{"formula": "Cd₀.₈₁₂₅Zn₀.₁₈₇₅Se–Cd₀.₈₇₅Mg₀.₁₂₅S₀.₆₂₅Se₀.₃₇₅ heterointerface, strained to Zn₀.₁₂₅Cd₀.₈₇₅Se (001)", "xc": "HSE06+SOC", "electron barrier from the first layer into the second [eV]": 0.127, "hole barrier from the first layer into the second [eV]": 0.285, "calculated first layer's gap [eV]": 1.48, "calculated second layer's gap [eV]": 1.89}